Simulation summary

Crystal	Space group	Method	Remark	Result
Mn3Rb2Te4	Ibam	r2SCAN meta-GGA	-	density 4.60 g cm⁻³; E_hull (compound itself excluded from the hull) -65 meV/atom; atomisation energy per atom 3.19 eV atom⁻¹
SrAuTeF	Cmme	r2SCAN+rVV10	-	calculated energy band gap 1.29 eV
As2HfLu	P-4m2	r2SCAN meta-GGA	-	incompressibility 71 GPa
LuTe4Tl2Y	I-42m	HSEsol	-	V/N 33.2 Å³/atom
BaSn	Cmcm	r2SCAN+rVV10	-	density 5.43 g cm⁻³; E_hull (compound itself excluded from the hull) -54 meV/atom; atomisation energy per atom 3.72 eV atom⁻¹; DOS(EF) 0.26 per eV per atom
Al4Ni15Sb	P4/mmm	r2SCAN meta-GGA	the magnetic order is undecided	largest site-resolved magnetic moment 0.38 μB; magnetic polarization J 0.00 T; abs(P(EF)) 0.0 %; energetic preference for ferromagnetism over the lowest-lying alternative ordering -1 meV per magnetic atom
tetragonal scheelite bismuth vanadate	-	r2SCAN+U+rVV10	-	calculated minimum vertical gap between the valence and conduction bands 2.48 eV; calculated band gap in the presence of spin-orbit coupling 2.26 eV
AlBFeO4	Pnma	r2SCAN+U	-	V/N 9.0 Å³/atom